CoSi2 [Fm-3m], (111) cleavage through a layer of substitutional Sc on Co sites, fluorite-type structure, 2.05 Sc per nm² or 1 per 4 primitive cells of the plane, neutral cell, cut between atomic planes 1.53 Å apart, with Si outermost on both sides by PBEsol on rescaled r2SCAN geometries (remark: not checked against measurements) -> segregation energy per Sc atom from the bulk to the relaxed fracture surface (negative for an embrittler) -1.82 eV, change in relaxed work of separation ΔW_sep/W_sep,0 relative to the pure crystal -17.4 %, ideal work of separation to form two relaxed surfaces 2.82 J m-2